RhPb2F8 (P-1) by HSE06 => calculated least direct gap 1.76 eV
C15H20Cl2NRh (P21/m) by HSE06 => calculated least direct gap 3.77 eV, calculated band gap with spin-orbit coupling 3.74 eV
C14H16MnN2O6 (P21/c) by HSE06 => calculated least direct gap 3.47 eV
ZnIn2Se2S2 (C2) by HSE06 => calculated least direct gap 2.14 eV, calculated band gap with spin-orbit coupling 2.10 eV
Ag2NbO6P (C2/m) by HSE06 => calculated least direct gap 4.13 eV, calculated band gap with spin-orbit coupling 4.00 eV
Zn2BrCl3 (Pmm2) by HSE06 => calculated least direct gap 4.58 eV, calculated band gap with spin-orbit coupling 4.40 eV
Cu2Se (P4212) by HSE06 => calculated least direct gap 0.38 eV, calculated band gap with spin-orbit coupling 0.14 eV, calculated least direct gap with spin-orbit coupling 0.34 eV; vs expt.: Cu2Se (fluorite, Fm-3m): band gap = 1.2 eV (300 K, direct, uncertain); Cu2Se (phase not stated): band gap = 1.2 eV (possibly direct)
W3ThK2O12 (R-3m) by HSE06 => calculated least direct gap 3.72 eV, calculated band gap with spin-orbit coupling 3.34 eV, calculated least direct gap with spin-orbit coupling 3.34 eV
C14H10N6O4Zn (Cc) by HSE06 => calculated least direct gap 4.45 eV, calculated band gap with spin-orbit coupling 4.43 eV
LiPa8S17 (C2/m) by HSE06 => calculated least direct gap 0.49 eV
WRb3F7 (P4/mbm) by r2SCAN+U => calculated least direct gap 2.36 eV, calculated band gap with spin-orbit coupling 2.28 eV
laurionite-type barium hydroxychloride by HSE06 => calculated least direct gap 6.60 eV, calculated band gap with spin-orbit coupling 6.58 eV
Y5O4F7 (Aea2) by HSE06 => calculated least direct gap 6.98 eV, calculated band gap with spin-orbit coupling 6.97 eV
Ag2HgGeTe2S2 (C2) by GW (G0W0 from r2SCAN) => calculated least direct gap 0.84 eV, quasiparticle weight at valence top 0.73, quasiparticle weight at conduction bottom 0.75, calculated band gap with spin-orbit coupling 0.73 eV, calculated least direct gap with spin-orbit coupling 0.73 eV
C7H5N4Tl (C2/c) by HSE06 => calculated least direct gap 4.30 eV, calculated band gap with spin-orbit coupling 4.08 eV, calculated least direct gap with spin-orbit coupling 4.08 eV
GaPbF5 (I4/m) by HSE06 => calculated least direct gap 6.58 eV, calculated band gap with spin-orbit coupling 5.97 eV, calculated least direct gap with spin-orbit coupling 6.17 eV